Computed values

We ran r2SCAN on AgIn₅Sn (space group C2/c, #15) and found that its volume is 25.6 Å³/atom.
We ran r2SCAN on TiTa₂Nb (space group Fm3̄m, #225) and found that its formation energy is 0.06 eV/atom.
When TiVWMo₃ (space group P2₁/m, #11) is calculated with r2SCAN, the interband ε2 (0.5 eV) is 109, the interband ε2 (0.75 eV) is 67, the interband ε2 (1 eV) is 50, the interband ε2 (1.25 eV) is 40, the interband ε2 (1.5 eV) is 34 and the interband ε2 (2 eV) is 27.
When Rb₃InBr₆ (space group P2₁/c, #14) is calculated with r2SCAN+rVV10, the electrons per atom (filled shells, Rb 4p) is 6.0, the band centre from the valence band top (filled shells, Rb 4p) is -8.94 eV, the electrons per atom (filled shells, In 5s) is 0.9, the band centre from the valence band top (filled shells, In 5s) is -5.21 eV, the electrons per atom (filled shells, In 5p) is 1.5 and the electrons per atom (filled shells, Br 4p) is 5.6.